CrZrCN in Cm by MACE-MPA-0 (machine-learned potential) -> atomic volume 10.3 Å³ per atom